DFT results

4H-silicon carbide, Al on the Si site neighboring a F interstitial defect, on the hexagonal site of Si, net spin 1 μB at charge -1 and 0 μB at charge -2 by r2SCAN (remark: one charge is never the lowest (negative U); the pair isn't bound at some charges; the carrier changes its orbital on the way; such barriers missed their lab check, and real ones can be far lower) → classical activation energy for electron capture at charge -1, from the CC diagram 0.13 eV
gallium(III) nitride, Li on the Ga site neighboring a F interstitial defect, net spin 1 μB at charge 0 and 0 μB at charge -1 by HISS (remark: the same atoms are lower as another defect; such barriers missed their lab check, and real ones can be far lower) → classical activation energy for electron capture at charge 0, from the CC diagram 0.91 eV, Marcus electron-capture barrier, q = 0 0.82 eV, activation barrier for capture of a hole at charge -1, Marcus model 0.10 eV
silicon, substitutional In impurity neighboring an O interstitial defect, net spin 0 μB at charge +1 and 1 μB at charge 0 by DD-r²SCAN (remark: such barriers missed their lab check, and real ones can be far lower) → classical h⁺ capture barrier (CCD curve crossing, q_initial = 0) 0.03 eV, activation barrier for capture of a hole at charge 0, Marcus model 0.03 eV
wurtzite AlN in P63mc, P on N's site, net spin 1 μB at charge +1 and 0 μB at charge 0 by HSE06 (remark: from an extrapolated curve; such barriers missed their lab check, and real ones can be far lower) → classical h⁺ capture barrier (CCD curve crossing, q_initial = 0) 0.03 eV
monoclinic hafnia, Sn on the Hf site neighboring a Li interstitial defect, net spin 1 μB at charge 0 and 0 μB at charge -1, in a metastable form at charge 0 by r2SCAN (remark: one charge is never the lowest (negative U); such barriers missed their lab check, and real ones can be far lower) → classical activation energy for electron capture at charge 0, from the CC diagram 0.02 eV, Marcus electron-capture barrier, q = 0 0.01 eV
α-quartz SiO2 in P3221, B on Si's site next to interstitial Cu, net spin 0 μB at charge 0 and 1 μB at charge -1 by HSE06 (remark: one charge is never the lowest (negative U); from an extrapolated curve; such barriers missed their lab check, and real ones can be far lower) → classical activation energy for electron capture at charge 0, from the CC diagram 0.36 eV, Marcus electron-capture barrier, q = 0 0.34 eV, activation barrier for capture of a hole at charge -1, Marcus model 2.10 eV
β-Si3N4 in P63/m, Al on Si's site next to a vacancy of N, on the N site with 3 Si neighbours at a mean 1.73 Å, net spin 0 μB at charge +2 and 1 μB at charge +1 by DD-r²SCAN (remark: one charge is never the lowest (negative U); from an extrapolated curve; such barriers missed their lab check, and real ones can be far lower) → classical activation energy for electron capture at charge +2, from the CC diagram 0.99 eV
anatase (titania), Cu on the Ti site, net spin 5 μB at charge +2 and 4 μB at charge +1 by r2SCAN (remark: the same atoms are lower as another defect; the host also self-traps holes; from an extrapolated curve; such barriers missed their lab check, and real ones can be far lower) → classical h⁺ capture barrier (CCD curve crossing, q_initial = +1) 0.15 eV, activation barrier for capture of a hole at charge +1, Marcus model 0.16 eV
monoclinic ZrO2 in P21/c, Sc on Zr's site, net spin 2 μB at charge +1 and 1 μB at charge 0, in a metastable form at charge 0 by DD-r²SCAN (remark: the same atoms are lower as another defect; the carrier changes its orbital on the way; the host also self-traps holes; from an extrapolated curve; such barriers missed their lab check, and real ones can be far lower) → classical h⁺ capture barrier (CCD curve crossing, q_initial = 0) 0.02 eV, activation barrier for capture of a hole at charge 0, Marcus model 0.03 eV
zinc(II) oxide, Te on the O site, net spin 0 μB at charge +6 and 1 μB at charge +5 by HISS (remark: the same atoms are lower as another defect; it has rearranged away from the named sites; one charge is never the lowest (negative U); an unsure charge correction; one vibration describes it poorly; such barriers missed their lab check, and real ones can be far lower) → classical h⁺ capture barrier (CCD curve crossing, q_initial = +5) 0.24 eV
rutile SnO2 in P42/mnm, N on O's site, net spin 1 μB at charge +4 and 2 μB at charge +3, in a metastable form at charge +4 by DD-r²SCAN (remark: it has rearranged away from the named sites; the same atoms are lower as another defect; one charge is never the lowest (negative U); an unsure charge correction; one vibration describes it poorly; such barriers missed their lab check, and real ones can be far lower) → classical h⁺ capture barrier (CCD curve crossing, q_initial = +3) 0.39 eV
bixbyite indium(III) oxide in Ia-3, cubic, Os on the In site, on the In site with 6 O neighbours at a mean 2.18 Å, net spin 2 μB at charge +3 and 3 μB at charge +2, in a metastable form at charge +3 by DD-r²SCAN (remark: the host also self-traps holes; such barriers missed their lab check, and real ones can be far lower) → classical h⁺ capture barrier (CCD curve crossing, q_initial = +2) 0.02 eV, activation barrier for capture of a hole at charge +2, Marcus model 0.03 eV
germanium, substitutional S impurity neighboring a vacancy, net spin 1 μB at charge -1 and 0 μB at charge -2 by HISS (remark: such barriers missed their lab check, and real ones can be far lower) → classical activation energy for electron capture at charge -1, from the CC diagram 0.08 eV, Marcus electron-capture barrier, q = -1 0.13 eV, activation barrier for capture of a hole at charge -2, Marcus model 0.52 eV
β-gallium(III) oxide in C2/m, monoclinic, N on the O site neighboring a vacancy on the O sublattice, on the O site with 4 Ga neighbours at a mean 2.01 Å and the O site with 3 Ga neighbours at a mean 1.87 Å, net spin 1 μB at charge +2 and 0 μB at charge +1, in a metastable form at charge +1 by DD-r²SCAN (remark: such barriers missed their lab check, and real ones can be far lower) → classical activation energy for electron capture at charge +2, from the CC diagram 0.34 eV, Marcus electron-capture barrier, q = +2 0.34 eV
HZO in Pc, monoclinic, Fe on the Hf site, net spin 5 μB at charge -1 and 4 μB at charge -2 by r2SCAN (remark: such barriers missed their lab check, and real ones can be far lower) → classical activation energy for electron capture at charge -1, from the CC diagram 0.17 eV, Marcus electron-capture barrier, q = -1 0.15 eV
corundum (aluminum oxide), Pb on the Al site, net spin 0 μB at charge +1 and 1 μB at charge 0 by HSE06 (remark: such barriers missed their lab check, and real ones can be far lower) → classical activation energy for electron capture at charge +1, from the CC diagram 0.89 eV, Marcus electron-capture barrier, q = +1 0.98 eV, classical h⁺ capture barrier (CCD curve crossing, q_initial = 0) 1.62 eV, activation barrier for capture of a hole at charge 0, Marcus model 1.14 eV